| Formula | Space group | System | Method | Remark | Result |
|---|---|---|---|---|---|
| hexagonal SiO2 (silica) | P6222 | under uniaxial strain of +1.2% in the [0001] direction | Vashishta (force field) | - | energy difference ΔE with respect to the unstrained lattice 0.368 meV/atom; σ (uniaxial, tension positive) 0.702 GPa |
| tetragonal Nb5Te2 | I4/mmm | (001) plane strained biaxially by +2%, remaining dimensions unchanged | r2SCAN+D3(BJ) | doubtful | energy difference ΔE with respect to the unstrained lattice 12.70 meV/atom |